DFT results

- W on Ga's site with added H near the interface of amorphous SiO2 on amorphous InGaZnO4 (model 2), 1.8 Å into the amorphous InGaZnO4 from interface 1: DFT-r2SCAN (remark: one site in one model; shallow levels aren't counted; the passivant doesn't stay bonded at the defect; includes a wider rearrangement of the stack) lowest-formation-energy charge state across the whole amorphous InGaZnO4 band gap 4 e
- Si(100)-(2×1) with two H atoms per dimer, one at each end, O atom (bonded to 2 Si of the surface) of reacted MoOCl4 (split into Cl4Mo (on H) and O (on Si)), adsorbed at an areal density of 0.85/nm²: HSE06 ΔSCF on r2SCAN+rVV10 geometries (remark: not checked against measurements; other products may be lower) O 1s core-electron binding energy shift (ΔCEBE) relative to O bound to Mo in an isolated MoOCl4 molecule -3.25 eV